α-cristobalite SiO<sub>2</sub>(101) terminated by 4.9 non-geminal single silanol groups per nm², reaction O-SiH2I* + O3 → O-SiHI(OOOH)* (oxidant's insertion; following O-H* + SiH2I2 → O-SiH2I* + HI; the grafted Si is bonded to one O of the surface), periodic surface cell, 1.63 nm² by r2SCAN+rVV10 -> length of the new Si-O bond in the product 1.66 Å, length of the new H-O bond in the product 0.99 Å